First-principles data

Task: estimate the HSE06-D3(BJ)//r²SCAN+rVV10 result for the etch step (*Si)2(*SiH)Si• + C2F6(g) → (*Si)2(*SiH)SiF + CF3(CF2)(g) (the dangling bond taking F from C2F6) on H-terminated Si(100)-(2×1) (one H per dimer atom) (periodic slab with a lateral area of 1.18 nm²) (remark: this method missed its lab check on barriers; semilocal DFT tends to lower or remove radicals' barriers).
Answer: activation barrier (from the adsorbed state) 1.39 eV, transition-state energy (relative to the separated reactants) 1.18 eV, reverse barrier (from the adsorbed products) 1.75 eV and overall barrier (largest rise from any state to a later one, desorption included) 1.39 eV